First-principles data

RuAl (space group Pm-3m), randomly placed Pd atoms on Ru sites, 11.8 per 100 lattice sites, or 24% of the Ru sites | PBEsol | typical Pd–Pd nearest-neighbor distance: 2.95 angstrom | typical interatomic distance from palladium to the closest ruthenium atom: 2.94 angstrom | typical interatomic distance from palladium to the closest aluminum atom: 2.59 angstrom | typical Ru–Ru nearest-neighbor distance: 2.98 angstrom | typical interatomic distance from ruthenium to the closest aluminum atom: 2.54 angstrom | typical Al–Al nearest-neighbor distance: 2.90 angstrom